Q: What does transition-state theory on rev-vdW-DF2//r2SCAN+rVV10 give for bis(ethylcyclopentadienyl)ruthenium adsorbed on a full inhibitor layer of acetic acid (bound by AcOH → C2H3O* + O* + ½ H2; 3.9 per nm²), less one molecule per cell, on bare Mo(110) (1.54 nm² cell) (remark: not checked against measurements; with estimated vibrations)?
A: The Arrhenius activation energy for molecular desorption (250 °C) is 0.93 eV, the log10 of the molecular desorption rate constant in s⁻¹ at 150 °C is 7.1, the log10 of the molecular desorption rate constant in s⁻¹ at 250 °C is 9.3 and the log10 of the molecular desorption rate constant in s⁻¹ at 350 °C is 10.7.

Task: estimate the ωB97M-V//r2SCAN+rVV10 result for the reaction O-H* + SiH3(NSi2H6) → O-SiH3* + disilazane (first ligand exchange) on hydroxylated monoclinic HfO₂(1̄11) surface with terminal and bridging OH densities of 2.3 and 2.3 nm⁻², respectively (1.31 nm² supercell) (remark: not checked against measurements).
Answer: reaction energy at the most stable site found, from separated reactants to separated products -0.75 eV